An O atom (neighbours Zn at 1.88 Å (which has 3 O), Zn at 1.93 Å (4 O), In at 2.01 Å (4 O); 3.39 Å from the defect) at an O vacancy (charge +2; the missing O was bonded to 2 In and 1 Zn; nearest metals Zn at 2.8 Å, In at 2.9 Å, Zn at 3.2 Å, In at 3.3 Å and Ga at 3.6 Å) in low-density amorphous InGaZnO4 (5.53 g/cm³) was studied in r2SCAN meta-GGA (remark: not checked against measurements; a learned potential made the glass; without the cell's charged background, about 0.2 eV higher per unit of positive charge; with the core hole its sign may differ), where its initial-state O 1s binding-energy shift (relative to its element's mean in the defect-free film) equals 0.04 eV and its initial-state O 1s binding-energy shift (relative to the same atom without the defect) equals 0.40 eV.